{"formula": "GaN", "sg": "P63mc", "case": "Sc solute atom at an Ga lattice site near the I1 SF on (0001), charge state 0", "xc": "HSE06 on r2SCAN geometries", "remark": "not checked against measurements", "segregation energy at the site closest to the fault plane (negative = bound) [eV]": 0.009, "E_seg at the most stable site near the fault, negative for binding [eV]": 0.003}
{"formula": "SiC", "sg": "F-43m", "case": "V substituting for Si at an intrinsic stacking fault (ISF) on (111), charge state +1", "xc": "HSE06 on r2SCAN geometries (VASP)", "remark": "not checked against measurements; uncertain by about 0.01 eV from the potential step across the fault", "dopant segregation energy at the site closest to the fault plane, taken from the side of the polar fault with the lower dopant energy, negative values meaning segregation is favored [eV]": 0.136, "dopant segregation energy at the most favorable site near the fault, taken from the side of the polar fault with the lower dopant energy, negative values meaning segregation is favored [eV]": 0.037}
{"formula": "Cu", "sg": "Fm-3m", "case": "Nb substituting for Cu at an intrinsic stacking fault (ISF) on (111)", "xc": "PBEsol on r2SCAN geometries", "remark": "not checked against measurements", "segregation energy at the site closest to the fault plane (negative = bound) [eV]": 0.020, "E_seg at the most stable site near the fault, negative for binding [eV]": -0.022}
{"formula": "Ru", "sg": "Fm-3m", "case": "Ni substituting for Ru at an intrinsic stacking fault (ISF) on (111)", "xc": "RPBE on r2SCAN geometries", "remark": "not checked against measurements", "segregation energy at the site closest to the fault plane (negative = bound) [eV]": 0.205, "E_seg at the most stable site near the fault, negative for binding [eV]": -0.033}
{"formula": "Al", "sg": "Fm-3m", "case": "Y substituting for Al at an intrinsic stacking fault (ISF) on (111)", "xc": "PBEsol on rescaled r2SCAN geometries (VASP)", "remark": "not checked against measurements", "segregation energy at the site closest to the fault plane (negative = bound) [eV]": -0.252}
{"formula": "substitutional I at the Si site 3.0 Å below the Co/Si-terminated CoSi(100) surface", "xc": "RPBE on rescaled rev-vdW-DF2 geometries", "remark": "the same calculation in rev-vdW-DF2 missed its lab check on pure metals", "solute segregation energy (zero at the corresponding site 4.4 Å deep, negative where this site is more stable) [eV]": -0.40}
{"formula": "Rh", "sg": "Fm-3m", "case": "N in an interstitial site at the intrinsic (111) stacking fault", "xc": "r²SCAN", "remark": "not checked against measurements", "minimum segregation energy over the fault sites (E_seg < 0 when bound) [eV]": 0.033, "E_seg at the most stable site near the fault, negative for binding [eV]": 0.006}
{"formula": "W", "sg": "Im-3m", "case": "Bi on W's site at the top of the slip by 1/2[11-1] on (112)", "xc": "r²SCAN", "remark": "not checked against measurements", "segregation energy at the site closest to the fault plane (negative = bound) [eV]": -1.718}
{"formula": "InAs", "sg": "F-43m", "case": "Al on In's site at the antiphase boundary on (110), after sliding sideways from the ideal structure, charge 0", "xc": "r²SCAN", "remark": "not checked against measurements; the reference site may not be converged", "segregation energy at the site closest to the fault plane (negative = bound) [eV]": 0.201, "E_seg at the most stable site near the fault, negative for binding [eV]": 0.059}
{"formula": "Mo", "sg": "Im-3m", "case": "Pb_Mo at the (112) CTB", "xc": "r²SCAN", "remark": "not checked against measurements", "segregation energy at the site closest to the fault plane (negative = bound) [eV]": -0.356, "E_seg at the most stable site near the fault, negative for binding [eV]": -0.360}